ordered Ni₃Ge₀.₅Si₀.₅ (space group P4/mmm, No. 123), +2% uniaxial strain along [001] by DFT-PBE -> energy relative to the unstrained structure 2.485 meV atom⁻¹, uniaxial stress σ (positive in tension) 3.767 GPa
Sb₂Te₃ (antimony telluride) (space group R3̄m, No. 166), +1% biaxial strain in the (0001) plane by PBE+D3(BJ) -> energy relative to the unstrained structure 1.336 meV atom⁻¹, mean in-plane stress σ_∥ (positive = tensile) 0.685 GPa
AuNa₂P (space group Cmcm, No. 63), +1% uniaxial strain along [001], other dimensions held by DFT-PBE -> energy relative to the unstrained structure 0.165 meV atom⁻¹, uniaxial stress σ (positive in tension) 0.416 GPa
C₅NNb₈ (space group Cmmm, No. 65), -0.5% biaxial strain in the (010) plane by PET-OMat-S (machine-learned potential) -> energy relative to the unstrained structure 1.075 meV atom⁻¹, mean in-plane stress σ_∥ (positive = tensile) -2.773 GPa